Calculated properties

Task: estimate the r2SCAN meta-GGA result for Ti4Mo3 (Cm).
Answer: calculated band-gap energy 0.00 eV

Q: What does DFT (PBEsol) give for the (100) surface of Hf4VN4 (I4/m) (3.4 Å film)?
A: The E_surf is 2.23 J m-2.